Simulation summary

[PBE] VSi (Cmmm): near-Fermi-level density of states (DOS, window half-width ≈ 0.4 eV) = 0.737 states/eV per atom
[PBE] GaAl3As2N6 (P3m1) (remark: doubtful): near-Fermi-level density of states (DOS, window half-width ≈ 0.4 eV) = 0.255 states/eV per atom